DFT results

## HfMo2CN2 (I4mm)
PBEsol results
remark: without LO-TO splitting
ω_max(Γ): 725 cm⁻¹

## AuAlS2 (C2/c), (001) plane strained biaxially by -0.75%
r2SCAN results
strain energy: 0.858 meV/atom
mean in-plane normal stress in the tension-positive convention: -0.966 GPa

## cinnabar cadmium telluride, (10-10) plane strained biaxially by -1.2%
PET-MAD-S 1.6 (machine-learned potential) results
lowest optical phonon frequency at Γ (imaginary shown as negative): 25.10 cm⁻¹

## YPd (Cmcm), +2.4% uniaxial strain along [010]
MEAM (force field) results
remark: without LO-TO splitting
ω_max(Γ): 193 cm⁻¹

## Mn2SnNi9 (P-3m1)
PBEsol results
remark: without LO-TO splitting
ω_max(Γ): 310 cm⁻¹

## PtIrGe2 (Pmc21)
SevenNet-l3i5 (machine-learned potential) results
K0: 149 GPa

## TiGaSi (Cmcm)
r2SCAN results
formation energy per atom: -0.5 eV/atom

## Pt7Te (Fm-3m)
optB88-vdW results
formation energy per atom: 0.1 eV/atom

## Mg3ZnO4 (Pmmm), at 16 GPa
PBEsol results
lowest optical phonon frequency at Γ (imaginary shown as negative): 177.6 cm⁻¹
average lattice thermal conductivity at room temperature: 34.22 W/m-K
Tr(κL)/3 at room temperature with zero isotopic mass variance: 36.33 W/m-K

## CsAgSnCl6 (P312)
PET-MAD-S 1.6 (machine-learned potential) results
lowest optical phonon frequency at Γ (imaginary shown as negative): 17.38 cm⁻¹

## BaPb4SnS6 (C2/m)
PBEsol results
K0: 56 GPa

## TiMnRhSn (F-43m), in the TiMnRhGe lattice
r2SCAN results
remark: without LO-TO splitting
ω_max(Γ): 306 cm⁻¹

## HfSeH2 (R-3m), -3% biaxial strain in the (0001) plane, other dimensions held
optB88-vdW results
strain energy: 20.52 meV/atom
mean in-plane normal stress in the tension-positive convention: -9.245 GPa

## YAgS2 (C2)
PBEsol results
lowest optical phonon frequency at Γ (imaginary shown as negative): 53.20 cm⁻¹
one-third of the trace of the high-frequency dielectric tensor: 8.134
n_avg (long-wavelength limit, mean over directions): 2.852

## Ti2MoGa (Fm-3m)
PBEsol results
average volume per atom: 15 Å³ per atom

## Sc4SbS4 (I4/m)
PBEsol results
elastic constant C44: 37.97 GPa
ν_VRH: 0.264
longitudinal sound velocity vl (polycrystalline): 5.855 km/s
polycrystalline transverse sound velocity: 3.317 km/s
Debye temperature from elastic constants: 401.8 K

## Cs2LaBiTe4 (P2/m)
r2SCAN results
calculated E_gap: 1.8 eV

## CaSc2Pt3 (P4/mmm)
r2SCAN results
average DOS within approximately ±0.2 eV of the Fermi level: 0.523 states/eV per atom

## MgZn6O7 (Imm2)
PBEsol results
hole eff. mass (directional harmonic avg.): 0.541 m_e
G_Hill: 40.40 GPa
polycrystalline Young's modulus (Hill): 110.6 GPa
ν_VRH: 0.369
longitudinal sound velocity vl (polycrystalline): 6.048 km/s
polycrystalline transverse sound velocity: 2.755 km/s

## ScZr3 (Pmm2)
r2SCAN results
intraband plasma frequency ωp (isotropic average): 2.944 eV
ρ0λ averaged over transport directions: 22.70 10⁻¹⁶ Ω m²

## SrCdF4 (I41/a)
HISS results
average volume per atom: 15 Å³ per atom

## In3AlGa2P6 (C2/m)
r2SCAN results
average volume per atom: 19 Å³ per atom

## Cs2TaOCl5 (I4mm)
PBEsol results
hole eff. mass (directional harmonic avg.): 1.806 m_e
G_Hill: 6.20 GPa
polycrystalline Young's modulus (Hill): 15.74 GPa
elastic constant C11: 22.08 GPa
elastic constant C12: 5.14 GPa

## CsAu2F3 (Immm)
PBEsol results
lowest optical phonon frequency at Γ (imaginary shown as negative): -54.28 cm⁻¹